DFT results

As in place of one Ru atom 2.1 Å below the Ru(0001) surface; RPBE on rescaled rev-vdW-DF2 geometries (remark: the same calculation in rev-vdW-DF2 missed its lab check on pure metals); substitution energy (As taken from gaseous AsH3 minus 3/2 H2, Ru returned to solid Ru) 0.38 eV; segregation energy (from the like site 4.2 Å deep, negative if this site is favored) -0.10 eV